DFT results

crystal & symmetry & system & theory & remark & E$_{form}$ [eV/atom] \\
\hline
Mn$_4$CoPd$_{15}$ & P4/mmm & - & MACE-MPA-0 (machine-learned potential) & - & -0.19 \\
Ni$_2$CuSn & P4/mmm & - & PET-OMat-S (machine-learned potential) & - & -0.12 \\
Fe$_6$Cu$_3$PdNi$_2$ & P4/mmm & - & HSE06 hybrid DFT & doubtful: it includes the strain energy of another functional's geometry & -0.02 \\
ZrPdSi & P$\bar{6}$2m & - & PET-OMat-S (machine-learned potential) & - & -0.96 \\
Sn$_2$Hg$_2$SeTe$_3$ & R$\bar{3}$m & - & HSE06 hybrid DFT & doubtful: it includes the strain energy of another functional's geometry & -0.17 \\
Mn$_2$FeCoC$_4$ & I$\bar{4}$ & - & HSE06 hybrid DFT & doubtful: it includes the strain energy of another functional's geometry & 1.03 \\
AlGa6As7 & R3m & - & r2SCAN meta-GGA & - & -0.48 \\
BaScO$_6$I & P312 & - & r2SCAN meta-GGA & - & -2.18 \\
ZrTaAl & P6$_3$/mmc & - & GGA-PBEsol & - & -0.26 \\
VNiGe & P4/nmm & - & MS-PBEl & doubtful: it includes the strain energy of another functional's geometry & -0.36 \\
In$_4$Ga$_2$Te$_3$Se$_3$ & P3m1 & - & rev-vdW-DF2 & - & -0.39 \\
MgZr$_7$ & Immm & - & MACE-MPA-0 (machine-learned potential) & - & 0.03 \\
Mn$_3$AlB$_4$ & Pmmm & - & GGA-PBEsol & - & -0.46 \\
La$_3$Cd$_4$ & Immm & - & SOGGA & doubtful: it includes the strain energy of another functional's geometry & -0.29 \\
NiFe & P4$_2$/mmc & initial symmetry P42/mmc & MS-B86bl & doubtful: it includes the strain energy of another functional's geometry & -0.08 \\
Y$_5$S$_7$ & C2/m & - & MACE-MPA-0 (machine-learned potential) & - & -2.09 \\
Si$_4$H$_{11}$NO$_2$Te & Pmn2$_1$ & - & rVV10 & - & -0.07 \\
Ti$_7$Sn$_4$ & R$\bar{3}$m & - & HSE06 hybrid DFT & doubtful: it includes the strain energy of another functional's geometry & -0.34 \\
Y$_2$Pt$_4$ZnGa$_3$ & P$\bar{4}$m2 & - & mBEEF & doubtful: it includes the strain energy of another functional's geometry & -1.09 \\
Sc2TaNbO8 & P2 & - & GGA-PBEsol & - & -3.24 \\
MgHg$_3$Te$_4$ & P$\bar{4}$3m & - & DFT-LDA & - & -0.30 \\
CdSr$_2$RhO$_5$ & Immm & - & OFR2 & doubtful: it includes the strain energy of another functional's geometry & -1.70 \\
Ba4SiI4 & C2/m & - & GGA-PBEsol & - & -1.50 \\
CaCu$_2$Se$_2$ & P$\bar{3}$m1 & - & HSE06 hybrid DFT & - & -1.04 \\
ZnRhSi$_2$ & P4/nmm & - & DFT-LDA & - & -0.35 \\
Sr$_4$Cu$_4$AsPBi$_2$ & P$\bar{6}$m2 & - & GGA-PBEsol & - & -0.63 \\
BaSiN2 & I-42d & - & RPA@r²SCAN & - & -1.18 \\
LiAlTiSe$_4$ & I$\bar{4}$ & - & GGA-PBEsol & - & -0.92 \\
Lu3Si5N9O & Pbcm & - & SevenNet-0 (machine-learned potential) & - & -1.62 \\
Rb$_2$TiF$_5$ & P4/mmm & - & GGA-PBEsol & - & -3.09 \\
AuZn5 & P4/mmm & - & GGA-PBEsol & - & -0.03 \\
NbMoB$_2$ & Amm2 & - & RPA@r²SCAN & - & -0.68 \\